Computed values

crystal	system	method	remark	monolayer formation energy per molecule from the uncoated substrate and the vapor (negative values favorable) [eV]	work function Φ of the uncoated substrate [eV]
clean Ru(0001)	ordered monolayer of the carboxylic acid C19H38O2 (R-COOH → RCOO* + ½ H2, R = octadecyl), 5.29 molecules per nm², 1 per cell	r2SCAN+rVV10 on rev-vdW-DF2 geometries	not checked against measurements	-2.80	5.16